Ba3N4 [Immm] was studied in r2SCAN+rVV10, where its ΔEf equals -0.68 eV atom⁻¹.
TlAgCdSe2 [P2/m] was studied in r2SCAN+rVV10, where its ΔEf equals -0.44 eV atom⁻¹.
SrPdN [P42/mmc] was studied in DFT (PBEsol), where its ΔEf equals -0.58 eV atom⁻¹.
Within vdW-DF3-opt2, B2 KI is found to have a ΔEf of -1.48 eV atom⁻¹. In the lab, KI (Fm-3m) shows a formation enthalpy of -327.9 kJ/mol (298 K).
Within r2SCAN meta-GGA, BiMnO3 [R3c] is found to have a ΔEf of -1.67 eV atom⁻¹.
Within r2SCAN+D4, GaAlF4 [P4/mmm] is found to have a ΔEf of -3.08 eV atom⁻¹.
Within HSE06 hybrid DFT, AgCa2YS4 [I4/mmm] is found to have a ΔEf of -1.92 eV atom⁻¹.
Within r2SCANh, Sr2GaNbO6 [I4/m] is found to have a ΔEf of -2.99 eV atom⁻¹.
anti-K2NiF4-type Ca4Sb2O was studied in HSE06 hybrid DFT, where its ΔEf equals -1.74 eV atom⁻¹.
Within r2SCAN meta-GGA, CeP5 [P21/m] is found to have a ΔEf of -0.65 eV atom⁻¹.
Within DFT (PBE), RhAsO [P213] is found to have a ΔEf of -0.78 eV atom⁻¹.
Within r2SCAN meta-GGA, Zr3CTe [Cmcm] is found to have a ΔEf of -0.90 eV atom⁻¹.